Calculations on tetragonal ZnInGaS₄ (I4̄, no. 82) with r²SCAN+rVV10 yield a D_calc of 4.08 g/cm^3, an E_hull (compound itself excluded from the hull) of 19 meV atom⁻¹ and a cohesive energy per atom of 3.66 eV per atom.
With DFT-HSE06, we obtain for monoclinic Sr₇Si₂₁N₃₂ (Pm, no. 6) a computed Eg of 3.03 eV.
With RPBE, we obtain for an orthorhombic MoGaAl(010) slab (Cmcm, no. 63) a DFT (RPBE) adsorption energy for H* of 0.06 eV.
Calculations on a cubic Sr₃Lu₂Si₃O₁₂(211) slab (Ia3̄d, no. 230) with r²SCAN+rVV10 (remark: may be polar) yield a surface energy per unit area of 2.01 J/m².
With DFT-r2SCAN, we obtain for rhombohedral Sc₂InS (R3̄m, no. 166) a cell volume per atom of 20.9 Å3/atom.
Calculations on orthorhombic Sr₃MgAu₅ (Pmmn, no. 59) with DFT-r2SCAN yield a magnetization M of 0.00 μB/atom.
Calculations on orthorhombic SnTa₂O₆ (Pnma, no. 62) with DFT-HSE06 yield a computed Eg of 2.94 eV.
Calculations on Tl2Sc3Ta8C4S14 (P-3) with DFT-r2SCAN yield a cell volume per atom of 22.2 Å3/atom.
With DFT-r2SCAN, we obtain for hexagonal ScTi₃Ni₁₂ (P6̄m2, no. 187) a bulk modulus B0 of 200 GPa.
Calculations on trigonal Zn₂Ti₃O₈ (P3m1, no. 156) with DFT-HSE06 yield a computed direct band gap of 4.63 eV, a D_calc of 4.05 g/cm^3 and an E_hull (compound itself excluded from the hull) of 142 meV atom⁻¹. In the lab, ZnTi1.5O4 (alloy, spinel, Fd-3m) shows a density of 4.52 g/cm³ (X-ray density).
With DFT-r2SCAN, we obtain for hexagonal La₃Ni₂RhZn₃ (P6̄2m, no. 189) a magnetization M of 0.00 μB/atom.
Calculations on monoclinic TlCaF₅·H₂O (Cm, no. 8) with r²SCAN+rVV10 yield an E_form of -2.39 eV per atom.